Calculated properties

| crystal | case | theory | remark | result |
|---|---|---|---|---|
| CH$_{3}$C(CH$_{3}$)O on Ru(0001) | - | RPBE//rev-vdW-DF2 | the same calculation in rev-vdW-DF2 missed its lab check | surface binding energy of the adsorbate, E$_{b}$ (negative if bound) 0.22 eV; E$_{form}$ (ref. CH$_{4}$(g), H$_{2}$O(g), H$_{2}$(g)) 3.40 eV |
| CO on the (101) face of fluorinated anatase TiO$_{2}$ with 5.2 terminal F and 5.2 bridging F per nm² | coverage 0.86 per nm², intact | HSE06-D3//r2SCAN+rVV10 | not checked against measurements | adsorption energy, negative when adsorption is favourable -0.18 eV |
| MoF$_{6}$ on clean Ge(100)-p(2×2) with buckled dimers | coverage 0.78 per nm², intact | rev-vdW-DF2//r2SCAN+rVV10 | the same calculation in r2SCAN+rVV10 missed its lab check; partly dissociated, with a bond stretched by over 18%; the gap nearly closes, so it's sensitive to the cell and method | adsorption energy, negative when adsorption is favourable -1.27 eV |
| HCl on AlN(0001) carrying F at a 3:4 ratio to the top Al atoms | coverage 1.00 per nm², intact | RPBE-D3//r2SCAN+rVV10 | not checked against measurements; the slab has an unscreened polarization field; at best metastable, as a reacted form is lower in r2SCAN+rVV10; a bond of the surface opens | adsorption energy, negative when adsorption is favourable -0.92 eV |
| H$_{2}$ on clean Si(100)-p(2×2) with buckled dimers | coverage 0.85 per nm², intact | r2SCAN+rVV10 | this method missed its lab check | adsorption energy, negative when adsorption is favourable -0.06 eV |
| CH$_{3}$CH$_{2}$NHCH$_{3}$/NiSi(111) with mixed Ni/Si termination | - | RPBE//rev-vdW-DF2 | the same calculation in rev-vdW-DF2 missed its lab check | surface binding energy of the adsorbate, E$_{b}$ (negative if bound) -0.66 eV; E$_{form}$ (ref. CH$_{4}$(g), NH$_{3}$(g), H$_{2}$(g)) 2.24 eV |
| CH$_{2}$F$_{2}$/a-HfO$_{2}$ with 6.7 surface OH groups per nm² | coverage 0.84 per nm², intact | RPBE-D3//r2SCAN+rVV10 | not checked against measurements; one small patch, and a learned potential made the glass | adsorption energy, negative when adsorption is favourable -0.39 eV |
| RuCp2 adsorbed on hydroxylated rutile SnO2(110), with 4.7 terminal OH and 4.7 bridging OH per nm² | coverage 0.78 per nm², intact | rev-vdW-DF2//r2SCAN+rVV10 | not checked against measurements; the gap nearly closes, so it's sensitive to the cell and method; depends on the slab's thickness | adsorption energy, negative when adsorption is favourable -0.60 eV |
| H$_{2}$S on fluorinated α-Al$_{2}$O$_{3}$(1-102) with a terminal F coverage of 8.2 nm⁻² and a bridging F coverage of 8.2 nm⁻² | coverage 0.82 per nm², intact | RPBE-D3//r2SCAN+rVV10 | not checked against measurements; the surface is metastable, as it has a lower form; a bond of the surface opens | adsorption energy, negative when adsorption is favourable -0.36 eV |
| surface-bound SiCl$_{3}$CH$_{3}$ on silicon-terminated Mo$_{5}$Si$_{3}$(110) | - | RPBE//rev-vdW-DF2 | the same calculation in rev-vdW-DF2 missed its lab check | surface binding energy of the adsorbate, E$_{b}$ (negative if bound) 0.22 eV; ΔE$_{f}$ [CH$_{4}$(g)/SiH$_{4}$(g)/HCl(g)/H$_{2}$(g) reference] -1.74 eV |
| Si$_{0.5}$Ge$_{0.5}$(100)-(2×1) with H-capped dimers (one H per dimer atom) and adsorbed HCl | coverage 0.82 per nm², intact | r2SCAN+rVV10 | not checked against measurements; one random arrangement of the alloy | adsorption energy, negative when adsorption is favourable -0.20 eV |
| WF6 adsorbed on α-cristobalite SiO2(101) with 4.9 single silanols per nm² | coverage 0.61 per nm², intact | HSE06-D3//r2SCAN+rVV10 | the same calculation in r2SCAN+rVV10 missed its lab check | adsorption energy, negative when adsorption is favourable -0.40 eV |